monoclinic MgFeP₄O₁₂ (space group C2/c) was studied in r2SCAN+U, where its electron density of states mass equals 30 m_e, its effective density of conduction states at 300 K equals 4.1e+21 per cm³, its distance to the next conduction band of its spin equals 0.12 eV, its hole density of states mass equals 30 m_e, its effective density of valence states at 300 K equals 4.2e+21 per cm³ and its distance to the next valence band of its spin equals 1.42 eV. rhombohedral Y₃O₃Se (space group R-3) was studied in hybrid DFT (HSE06), where its theoretical least direct gap equals 1.57 eV and its theoretical band gap with spin-orbit coupling equals 1.06 eV.